Calculations on the reaction N-H* + N-Ti(OiPr)3* → (N)2Ti(OiPr)2* + iPrOH (later ligand exchange; following N-H* + Ti(OiPr)4 → N-Ti(OiPr)3* + iPrOH; the grafted Ti is bonded to one NH of the surface) on β-Si3N4(0001) slab with 6.0 NH2 and 6.0 NH surface sites per nm² (1.50 nm² cell) with r2SCAN+rVV10 yield an E_HOMO − E_vac of the slab before the reaction step of -4.33 eV, a slab LUMO energy relative to vacuum before the reaction step of -1.66 eV and an outward dipole change Δμ per cell (TS − initial surface) of -0.12 e Å.
With r2SCAN+rVV10, we obtain for the reaction O-H* + O-SiH3* → (O)2SiH2* + H2 (later ligand exchange; following O-H* + SiH3(NiPr2) → O-SiH3* + HNiPr2; the grafted Si is bonded to one O of the surface) on hydroxylated monoclinic HfO2(001), with 7.6 bridging OH per nm² (1.06 nm² cell) (remark: may be largely strain) a highest occupied level of the slab relative to the vacuum level after the reaction and removal of any gaseous product of -6.90 eV, a slab ε_LUMO referenced to the vacuum level (after the step, any evolved gas removed) of -2.32 eV and a change in outward dipole moment per cell from the pre-reaction to the post-reaction surface (any gaseous product removed) of 0.03 e Å.
With r2SCAN+rVV10, we obtain for the reaction O-H* + O-Ta(OEt)4* → (O)2Ta(OEt)3* + EtOH (later ligand exchange; following O-H* + Ta(OEt)5 → O-Ta(OEt)4* + EtOH; the grafted Ta is bonded to one O and one OH of the surface) on amorphous SiO2 with 4.1 × 10¹⁴ OH groups/cm² (1.45 nm² cell) (remark: one patch of a glass that a learned potential made) a highest occupied level of the slab relative to the vacuum level after the reaction and removal of any gaseous product of -6.82 eV, a slab ε_LUMO referenced to the vacuum level (after the step, any evolved gas removed) of -1.49 eV and a change in outward dipole moment per cell from the pre-reaction to the post-reaction surface (any gaseous product removed) of 0.13 e Å.
With r2SCAN+rVV10, we obtain for the etch step Cl2(g) → Cl (on a further Ge) + Cl (on a further Ge), with the surface's Ge-Ge and Ge-Ge parted, and Ge-H formed (the first reaction of Cl2 near the Ge-Ge back bond of (*Ge)2GeCl2; once the site has reacted with 1 HCl) on Ge(111) with a monolayer of H (one on each outermost Ge atom) (1.25 nm² cell) (remark: its k-points omit Γ, so the gap may be too wide) an E_HOMO − E_vac of the slab before reaction of -5.22 eV and a lowest unoccupied level of the slab relative to the vacuum level before reaction of -3.70 eV.
With r2SCAN+rVV10, we obtain for the etch step ClF(g) → Cl (on the site's own Si) + F (on a further Si and a further Si), with the surface's Si-Si parted (the first reaction of ClF near the Si-Si dimer bond of (*Si)2(*SiF)SiF) on Si(100)-2×1 with the dangling bond of every dimer atom saturated by one F (1.18 nm² cell) (remark: its k-points omit Γ, so the gap may be too wide) an E_HOMO − E_vac of the slab before reaction of -6.77 eV and a lowest unoccupied level of the slab relative to the vacuum level before reaction of -5.34 eV.